DFT results

Calculations on Hg4RbK3Cs4Te4 [P222, no. 16] with revM06 (remark: doubtful: it includes the strain energy of another functional's geometry) yield a formation energy referenced to the P4222 phases of CsRbHgTe and CsKHgTe of 4.313 meV/atom.